DFT results

Ga<sub>3</sub>In<sub>3</sub>Sb<sub>2</sub>As<sub>4</sub> in Cm, no. 8; r²SCAN+SOC (remark: doubtful: it includes the strain energy of another functional's geometry); enthalpy of formation: -0.32 eV/atom
BiYI<sub>6</sub> in R3, no. 146, nanosheet, 1 layer; PBE+D3(BJ); enthalpy of formation: -1.19 eV/atom